Simulation summary

| compound | symmetry | case | functional | N↑ − N↓ summed over all Al atoms [electrons] | N↑ − N↓ summed over all La atoms [electrons] | N↑ − N↓ summed over all O atoms [electrons] |
|---|---|---|---|---|---|---|
| alpha-alumina | R3̄c | La_Al–V_O, q = +1, S = 1/2, approximately C1 symmetry | DD-PBE0 on HSE06 geometries | 0.50 | 0.22 | 0.28 |